DFT results

Sc4IrCu2Al(10-10) (#166), 4.0-Å-thick slab | PET-MAD-S 1.6 (machine-learned potential) | surface energy 1.58 J m⁻²
CuBiSF2(110) (#63), 7.3-Å-thick slab | HSE | surface energy 0.16 J m⁻²
Ni7GaAs2 (I4/mmm), (100) surface, 5.4 Å film | BEEF-vdW (remark: doubtful: it includes the strain energy of another functional's geometry) | surface energy 1.48 J m⁻²
CoGeTe(001) (#61), 16.5-Å-thick slab | GGA-PBEsol | surface energy 0.92 J m⁻²
GaAl4P4As(010) (#8), 3.9-Å-thick slab | HSE | surface energy 0.72 J m⁻²
Fe2Co2Al7(010) (#12), 7.4-Å-thick slab | EAM (force field) | surface energy 1.37 J m⁻²
Mg2Ru2Sn(100) (#127), 9.9-Å-thick slab | SG4 (remark: doubtful: it includes the strain energy of another functional's geometry) | surface energy 1.71 J m⁻²
ScTaCo2Bi2(100) (#31), 4.3-Å-thick slab | r²SCAN | surface energy 1.43 J m⁻²